DFT results

Task: estimate the r²SCAN+U result for LiNiPO4 (#74) (element: Li).
Answer: average binding energy of the Li atoms 5.11 eV/atom, average voltage for complete lithium deintercalation 5.11 V, (V_filled − V_empty)/V_empty for Li insertion 0.4 %, ΔE vs. competing phases (all Li extracted) 190 meV/atom and V_avg for complete Li removal 5.11 V

Q: What does HSE give for K2ZnSiTe4 (C2)?
A: The computed smallest direct gap is 2.54 eV.

Task: estimate the HSEsol result for SnTaSe2 (#194).
Answer: computed band gap 0.0 eV

Experimentally, KPdF3 (orthorhombic, GdFeO3 type, Pnma) has a density of 4.4 g/cm³ (calculated from X-ray cell).
Task: estimate the r²SCAN result for KPdF3 (Pm-3m).
Answer: density ρ 4.21 g cm⁻³ and cohesive energy Ec 3.56 eV/atom

Q: What does r²SCAN+U give for FeAl3O6 (#7)?
A: The bulk elastic modulus is 243 GPa.

Task: estimate the HSEsol result for Li2Mg3Te4 (#111).
Answer: computed smallest direct gap 3.15 eV, density ρ 3.75 g cm⁻³ and energy above the convex hull of competing phases 40 meV/atom

Q: What does r²SCAN give for NaAsSe2 (#9)?
A: The density ρ is 3.96 g cm⁻³, the energy above the convex hull of competing phases is -38 meV/atom and the cohesive energy Ec is 2.90 eV/atom.

Task: estimate the spin-polarised G₀W₀@r²SCAN result for NiMn2O4 (Imma) (start: r²SCAN).
Answer: E(lowest empty d) − E_CBM (G0W0, r2SCAN starting point) 0.00 eV

Task: estimate the r²SCAN+rVV10 result for Y3BiS6 (#12).
Answer: V/N 26 A^3/atom

Task: estimate the GGA-PBE result for Ba2MnCl6 (#225).
Answer: magnetic moment per atom 0.0 μB per atom

Task: estimate the r²SCAN+U result for LiCu9Fe10O20 (#10).
Answer: elastic shear modulus 49 GPa and Young's modulus E 133 GPa

Q: What does r²SCAN give for Nb3Mo3Ir2 (R32)?
A: The magnetic moment per atom is 0.0 μB per atom.

Q: What does r²SCAN+U give for CoO2 (#166)?
A: The density ρ is 4.81 g cm⁻³.

Q: What does r²SCAN give for Nb4RhSi (#124) (NSP calculation)?
A: The formation energy per atom is -0.4 eV/atom.

Q: What does r²SCAN give for Ta2NbB6 (#191)?
A: The density ρ is 10.48 g cm⁻³, the energy above the convex hull of competing phases is 42 meV/atom, the cohesive energy Ec is 7.32 eV/atom and the N(EF) is 0.34 per eV per atom.

Task: estimate the r²SCAN result for FrTaCl6 (P63mc).
Answer: high-frequency dielectric constant ε∞ (r2SCAN) 2.65